Computed values

Q: What does r2SCAN give for TaRhGe (space group Pnma)?
A: The B_0 is 237 GPa.

Q: What does r2SCAN give for TbAgIn (space group P63/mmc)?
A: The B_0 is 70 GPa.

Task: estimate the r2SCAN result for YCuSb2 (space group P4/nmm).
Answer: B_0 76 GPa

Task: estimate the r2SCAN result for TlGdTe2 (space group R-3m).
Answer: B_0 33 GPa

Q: What does r²SCAN+rVV10 give for SrAl2Se4 (space group Cccm)?
A: The B_0 is 37 GPa.

Task: estimate the r2SCAN result for BN (space group F-43m).
Answer: B_0 392 GPa
When it is measured, the bulk modulus is 369 GPa (cubic).

Task: estimate the PBE result for ordered Ga0.5Al0.5N (space group Pna21).
Answer: B_0 183 GPa

Q: What does r2SCAN give for Zr6CuBi2 (space group P-62m)?
A: The B_0 is 110 GPa.

Task: estimate the r²SCAN+rVV10 result for CuBe2AsS (space group P4/nmm).
Answer: B_0 46 GPa

Q: What does r2SCAN give for MoAlSi (space group Fdd2)?
A: The B_0 is 190 GPa.

Task: estimate the r²SCAN+rVV10 result for AgAuTe (space group Pc).
Answer: B_0 35 GPa

Q: What does PBE give for V2O(PO4) (space group Fddd)?
A: The B_0 is 162 GPa.

Task: estimate the r2SCAN result for B2 YIr (space group Pm-3m) (no spin).
Answer: B_0 140 GPa

Q: What does PBE give for Tb3Nb2B10 (space group P6/mmm)?
A: The B_0 is 207 GPa.

Q: What does r²SCAN+rVV10 give for BiAuTe (space group C2/c)?
A: The B_0 is 40 GPa.

Task: estimate the r2SCAN result for VRh3Ge2 (space group Pmc21).
Answer: B_0 185 GPa

Q: What does PBE give for Tm2Au5 (space group C2/m)?
A: The B_0 is 106 GPa.

Task: estimate the r2SCAN result for Cs2TeOF4 (space group Cmcm).
Answer: B_0 21 GPa

Task: estimate the r2SCAN result for CsPtBr3 (space group Pm-3m).
Answer: B_0 46 GPa

Task: estimate the r2SCAN result for Ru2SiP (space group Pmc21).
Answer: B_0 228 GPa

Q: What does r2SCAN give for ordered Ba0.5Sr0.5CeO3 (space group Pmn21)?
A: The B_0 is 120 GPa.

Task: estimate the r2SCAN result for Fe4Ni5Si3 (space group Imm2).
Answer: B_0 210 GPa

Task: estimate the r2SCAN result for CaReB4 (space group Cmmm).
Answer: B_0 209 GPa

Q: What does r2SCAN give for Sr2TeCl2 (space group P-3m1)?
A: The B_0 is 36 GPa.